Computed values

Na₂Si₂Se₅ (Cmcm, No. 63) / r2SCAN+rVV10 / effective electron mass in the a direction 0.51 m_e / electron effective mass along b 0.86 m_e / me* along c 1.7 m_e
PuHCl3 (P-1) / r2SCAN+rVV10 / effective mass mn* for electrons 4° away from the a axis 8.3 m_e
C26H32N10NiS2 (P-1) / r2SCAN+rVV10 / effective electron mass along a direction 9° from [010] 18 m_e
Ga2Se2S (Cc) / r2SCAN / electron effective mass me* at 4° from the (001) normal 0.17 m_e / electron effective mass along b 0.25 m_e / effective mass mn* for electrons 4° away from the a axis 0.28 m_e
K₃IF₈ (I4/mmm, No. 139) / r2SCAN / me* (∥ ab) 3.4 m_e / me* along c 6.5 m_e
BaCaMnTe₃ (barium calcium manganese telluride) (Cmcm, No. 63) / r2SCAN+rVV10 / effective electron mass in the a direction 0.38 m_e / electron effective mass along b 0.65 m_e / me* along c 0.72 m_e
Na3Ni2GaO6 (C2/m) / r2SCAN+U / electron effective mass along b 1.7 m_e / electron effective mass me* at 13° from the (001) normal 4.1 m_e / effective mass mn* for electrons 13° away from the a axis 12 m_e
ramsdellite-type TiO₂ / r2SCAN / electron effective mass along b 1.6 m_e / effective electron mass in the a direction 2.8 m_e / me* along c 6.0 m_e [measured: TiO2 (anatase, I41/amd): electron mass 1 m_e (single crystal), electron mass 1 m_e (smallest effective mass, slightly oxygen-deficient)]
C10H14Cu2I2N4Se2 (P21/c) / r2SCAN+rVV10 / effective electron mass at 11° to the c direction 2.9 m_e / electron effective mass along b 3.2 m_e / effective mass of electrons at an angle of 11° to the normal of the (100) plane 13 m_e
C18H14Cl2N2Zn (P-1) / r2SCAN+rVV10 / me* (17° from [11̄1]) 6.4 m_e / me* (19° from [101̄]) 18 m_e / effective electron mass along a direction 19° from [010] 19 m_e
Ca₇TiN₆ (calcium titanium nitride) (Ibam, No. 72) / r2SCAN / me* along c 0.52 m_e / effective electron mass in the a direction 0.58 m_e / electron effective mass along b 0.59 m_e
SrSO₄ (P6₄22, No. 181) / r2SCAN / me* (∥ ab) 0.62 m_e / me* along c 0.64 m_e